First-principles data

| compound | symmetry | system | functional | remark | result |
|---|---|---|---|---|---|
| GaP, doped with 10^18.1 cm⁻³ C, grown at 1000 °C with anion share 0 and 10^−2 bar of hydrogen, annealed at 500 °C | - | - | HSE (33% exact exchange) defect calculations | - | acceptor level 0.0393 eV |
| wolframite-type gallium tantalate | - | - | r²SCAN | - | density 8.22 g/cm³; energy above competing phases -15 meV/atom; cohesive energy 6.38 eV/atom |
| SnGeS4 | C2/m | - | r²SCAN+rVV10 | - | volume 23 Å³/atom |
| fluorite-type nickel disilicide(3 3 1) surface | - | nonmagnetic calculation | GGA-PBE | - | surface energy 1.1 J/m2 |
| Nb4WTe2S2 | Cm | - | r²SCAN+rVV10 | - | energy of formation -0.6 eV/atom |
| Li-doped CuInSe2 (10^18 cm⁻³) grown at 600 °C with an anion share of 1 and a Cu share of 0.8 | - | - | VASP (PBEsol) | a lower limit | log10 of the solubility per cm³ 21.50 |
| HfZrAl4 | P6_3mc | - | r²SCAN | - | density 6.03 g/cm³; energy above competing phases 1 meV/atom; cohesive energy 4.96 eV/atom; states at Fermi level 0.30 per eV per atom |
| Si: the Si(001) surface with 1 C, 1 Ge and 1 H added, structure b64c11 | - | - | Our DFT code (PBEsol) | - | energy from the start -3.90 eV |